Simulation summary

With r2SCAN, we obtain for germanium [No. 194] (hexagonal-diamond structure, in tension along [0001], other stresses relaxed) a spacing of the Ge-Ge neighbours stretched most by the load at 0% strain in tension of 2.472 Å, a spacing of the Ge-Ge neighbours stretched most by the load at 1% strain in tension of 2.489 Å, a spacing of the Ge-Ge neighbours stretched most by the load at 2.5% strain in tension of 2.516 Å, a spacing of the Ge-Ge neighbours stretched most by the load at 5% strain in tension of 2.564 Å, a spacing of the Ge-Ge neighbours stretched most by the load at 7.5% strain in tension of 2.617 Å and a spacing of the Ge-Ge neighbours stretched most by the load at 10% strain in tension of 2.671 Å.